Computed values

Co₂Pt₃Ni (No. 164) by GGA-PBEsol → energy of formation -0.04 eV per atom
Sc5SeS5 (P-1), (010) surface, 5.5 Å film by r²SCAN → work function 3.42 eV
Ta₆PdPt (No. 200) by WC → theoretical band gap 0.00 eV
Al₂SnSi₃O₁₁ (No. 1) by r²SCAN+D3(BJ) → energy of formation -2.83 eV per atom
Na₄BaAs₂ (No. 166), neutral V_Na defect (11-fold site), 28-atom cell, μi = μi(pure element) by MACE-MPA-0 (machine-learned potential) → defect formation energy 0.68 eV
ZrPtIn₅ (No. 123), Al_In defect (11-fold site), 1 out of 20 by rMS-RPBEl → density of states within about 0.4 eV of the Fermi level 0.429 states/eV per atom
CaGe₂O₅ (No. 55), Cu_Ge defect (5-fold site), 1 out of 8 by HSE → substitution energy 5.52 eV
RhNiCu₄ (No. 123) by PET-OMat-S (machine-learned potential) → volume 12.1 Å³ per atom
(112̄0) PdWP₂ surface (No. 194), t_film = 8.5 Å by GGA-PBEsol → density of states within about 0.2 eV of the Fermi level 0.463 states/eV per atom
(001) Pb₄CdS₅ surface (No. 71), t_film = 10.3 Å by HSE → electron affinity 4.15 eV
Ag2Cu7 (R-3), (11-20) surface, 6.8 Å film by r²SCAN → density of states within about 0.2 eV of the Fermi level 0.349 states/eV per atom
In₃GaAl₃As₇ (No. 44), neutral V_As defect (site 5 of 7), 28-atom cell, μi = μi(pure element) by BEEF-vdW (remark: doubtful: it includes the strain energy of another functional's geometry) → defect formation energy 2.30 eV